Simulation summary

DFT-r2SCAN predicts that O5OsSrZn [No. 2] has a NN Os–O separation of 1.87 Å, a NN Zn–O separation of 1.90 Å and a NN Sr–O separation of 2.48 Å. DFT-r2SCAN gives F8Na3Pa [No. 139] a clamped-ion dielectric permittivity ε(∞) of 2.19, an ionic part of the relative permittivity of 3.94, a RI of 1.48, a birefringence magnitude of 0.011, a below-bandgap Fresnel reflectance of 0.038 and an electronic polarizability αe of 10.8 Å³ per formula unit. r2SCAN+rVV10 and r2SCAN predicts that Bi2SnSe4 [R-3m] has an electron Fröhlich parameter αe of 0.499, a polaronic binding energy of a conduction electron of 9.0 meV, an electron polaron effective mass of 0.19 m_0 and a mean longitudinal optical phonon energy of 18 meV. HSE06+SOC predicts that GeP2S6 [No. 146] has an intrinsic a-axis conductivity per unit relaxation time (σa/τ) at T = 900 K of 0.00025 ×10¹⁸ per Ω m s and an intrinsic c-axis conductivity per unit relaxation time (σc/τ) at T = 900 K of 0.00011 ×10¹⁸ per Ω m s. DFT-r2SCAN predicts that Nb21S8 [I4/m] has a lattice vibrational free energy at 50 K of 39 meV/atom, a lattice vibrational free energy at 100 K of 37 meV/atom, a lattice vibrational free energy at 200 K of 22 meV/atom, a lattice vibrational free energy at 298 K of -2 meV/atom, a lattice vibrational free energy at 600 K of -119 meV/atom and a lattice vibrational free energy at 1000 K of -332 meV/atom. Measurements on Cr8O21 (P-1) find a formation enthalpy of -4677.7 kJ/mol (298 K). r2SCAN+U gives Cr8O21 [P-1] an enthalpy of formation of -1.69 eV atom⁻¹. r2SCAN+U gives AsNiO4 [No. 109] (at 600 K) a phonon thermal conductivity in the a direction inside one 100 nm grain of 4.2 W/m·K, a b-axis κph within one 100 nm crystallite of 4.2 W/m·K and an intragrain lattice thermal conductivity along c for a grain size of 100 nm of 8.7 W/m·K. HSE06+SOC predicts that electrons as charge carriers in enargite-type Cu3PS4 has a thermoelectric power (TEP) at 300 K with doping of 1e+18 per cubic centimetre of -595 μV K⁻¹, a thermoelectric power (TEP) at 300 K with doping of 1e+19 per cubic centimetre of -398 μV K⁻¹, a thermoelectric power (TEP) at 300 K with doping of 1e+20 per cubic centimetre of -217 μV K⁻¹ and a thermoelectric power (TEP) at 300 K with doping of 1e+21 per cubic centimetre of -68 μV K⁻¹.